Formula	Space group	System	Theory	Density of states at the Fermi level [states/(eV atom)]
cubic copper (Cu)	Fm-3m	free-standing 1.35 nm diameter [100] nanowire, 45 atoms per repeat	PBEsol on rescaled r2SCAN geometries	0.290